Simulation summary

crystal  symmetry  system  functional  remark  result
amorphous phase of InGaZnO4 (270 K/ps quench)  -  O atom (of a hydroxyl; neighbours Zn at 1.97 Å (which has 5 O), In at 2.13 Å (6 O); H at 0.984 Å; 0.98 Å from the defect) at interstitial H (charge +1; as a hydroxyl; nearest metals Zn at 2.3 Å, In at 2.6 Å, Ga at 2.6 Å, Zn at 2.7 Å and In at 3.0 Å)  r2SCAN with a full core hole  such values missed their lab check; a learned potential made the glass  O K-edge NEXAFS onset shift referenced to the same atom without the defect 1.37 eV; shift of the intensity-weighted mean energy of the O K-edge absorption vs. the same atom with the defect absent 0.98 eV
cubic carbon  Fd-3m  biaxial tension, εxx = εyy, σzz = 0, z ⊥ (100)  r2SCAN meta-GGA  -  average in-plane true stress at 0.8% biaxial strain 9.36 GPa; average in-plane true stress at 2% biaxial strain 22.4 GPa; average in-plane true stress at 4% biaxial strain 41.5 GPa; average in-plane true stress at 6% biaxial strain 57.7 GPa; average in-plane true stress at 8% biaxial strain 71.3 GPa; average in-plane true stress at 10% biaxial strain 82.6 GPa
pristine Ru(0001)  -  reaction [C2H2N3]H* + Ru(EtCp)2 → [C2H2N3]Ru(EtCp)* + EtCpH (Ru(EtCp)2 = bis(ethylcyclopentadienyl)ruthenium) at a full inhibitor layer of 1,2,4-triazole (bound by triazole → C2H3N3*; 3.8 per nm²), cell footprint 1.57 nm², gas pressure set to 10 Pa  transition-state theory on optB88-vdW//r2SCAN+rVV10  not checked against measurements; with estimated vibrations  common logarithm of the forward reaction rate coefficient (per second, from the adsorbed state) at 250 °C -6.9
fluorinated monoclinic HfO2(-111) surface (18.3 F/nm²)  -  O atom (bonded to H and C; donating an H bond to F, donating an H bond to O) of intact adsorbed hexafluoroacetylacetone (enol), 0.76 nm⁻² coverage  r2SCAN+rVV10  the surface is metastable, as it has a lower form; a bond of the surface opens  r(O-H) 0.99 Å; r(O-C) 1.29 Å; r(H···F) as hydrogen-bond donor 1.71 Å; r(H···O) as hydrogen-bond donor 2.29 Å; z − z(top heavy atom of the adsorbate-free surface) 1.2 Å
α-cristobalite SiO2(101) with 4.9 Q³ silanols/nm²  -  C atom (in C9H24HfN3O3; bonded to 2 H, N and C; one of 2 alike) of the adsorbed product of the step O-Hf(NEtMe)3* + O3 → O-Hf(NEtMe)2(NMeCHMe-OOOH)* (earlier: Hf(NEtMe)4 binds at O-H and loses NEtMe as HNEtMe), 0.61 nm⁻² coverage  r2SCAN on r2SCAN+rVV10 geometries  the product may have lower forms  ground-state QTAIM charge of C 0.40 e; Bader charge on C in the core-hole state, including the charge of the hole -0.73 e; adsorbate Bader electron gain in the core-hole state (overstates charge transfer) 0.08; highest minus lowest initial-state C 1s core-level shift (CLS) among like atoms 0.14 eV
fcc Cu asymmetric Σ75 grain boundary (3 -4 0)/(2 -11 10) (52.2°) with interstitial O  -  site no. 31 of 96 in order of increasing energy from a machine-learning potential, 1.04 solutes per nm²  r2SCAN meta-GGA  not checked against measurements  E_seg relative to the most stable site in bulk Cu (negative if bound) -0.81 eV
a-Si3N4 with 4.3 NH2/nm² and 4.3 NH/nm²  -  H2O adsorbed on a full inhibitor layer of hexafluoroacetylacetone (enol) (bound by Hhfac + NH2* → C5HO2F6* + NH3; 1.7 per nm²), 1.16 nm² of surface per supercell  transition-state theory on optB88-vdW//r2SCAN+rVV10  r2SCAN+rVV10 missed its lab check on layers' densities and losses; one patch of a glass that a learned potential made; the slab has a lower form  molecular desorption activation energy from the local Arrhenius slope at 250 °C 0.23 eV; log10 of the rate coefficient for molecular desorption in s⁻¹ at 150 °C 12.4; log10 of the rate coefficient for molecular desorption in s⁻¹ at 250 °C 12.9
the aqueous cleavage of the Si-O bond of Si(CH3)(OH)2-OH (a cluster model of a low-k organosilicate) by HF  -  3 further explicit waters, etchant at 1 mol/L, associative path  PBE0-D3(BJ)/SMD//B3LYP-D4  this method missed its lab check; in ωB97M-V/SMD it lies below a neighboring minimum, so is no barrier from that side  G(TS2, 2 H transfers) − G(separated reactants) at 25 °C 62.2 kJ mol⁻¹; free energy at 25 °C of the third activated complex (cleavage of the Si-O bond) with the separated reactants taken as zero 32.7 kJ mol⁻¹
clean (100)-oriented TiN surface  -  S atom (bonded to H and C, and to Ti of the surface) of intact adsorbed BuSH, 0.86 nm⁻² coverage  RPBE ΔSCF on r2SCAN+rVV10 geometries  its lab check passed, but had no case like this  S 2p3/2 core-level binding energy relative to EF (calibrated against one experimental peak) 164.28 eV
diamond cubic Si  Fd-3m  Au on Si's site next to interstitial H, net spin 1 μB at charge -1 and 0 μB at charge -2  DD-r2SCAN + one-dimensional multiphonon theory with HSE06 coupling  such values missed their lab check badly, and real capture can be far faster  electron capture cross-section σn at 300 K via direct multiphonon emission, defect charge q = -1 before capture 2.4e-17 cm²
HCHO* → CH2* + O* on Mo(321)  -  -  harmonic transition-state theory on optB88-vdW//rev-vdW-DF2  the same calculation in rev-vdW-DF2 missed its lab check on barriers  decadic logarithm of the forward rate coefficient in s⁻¹ at 200 °C 10.9; decadic logarithm of the forward rate coefficient in s⁻¹ at 300 °C 11.3; decadic logarithm of the forward rate coefficient in s⁻¹ at 400 °C 11.6; 300 °C reverse rate constant per site at unit coverages, log10(k/s⁻¹) -1.3; log10 of the reaction probability per incident gas molecule at 300 °C 0.0
hydroxylated α-Al2O3(0001), with 15.3 bridging OH per nm²  -  Cl atom (in Cl3Si; bonded to Si; accepting an H bond from O; one of 3 alike) of the adsorbed product of the step O-H* + SiCl4 → O-SiCl3* + HCl, coverage 0.73 per nm²  r2SCAN ΔSCF on r2SCAN+rVV10 geometries  not checked against measurements; the product may have lower forms  Cl 2p3/2 binding energy shift relative to Cl bonded to Si in gas-phase SiCl4 -2.08 eV; Cl 2p3/2 initial-state shift vs. Si-bound Cl in SiCl4(g) -1.18 eV; final-state component ΔE_final of the Cl 2p3/2 shift from Cl bonded to Si in SiCl4 gas -0.90 eV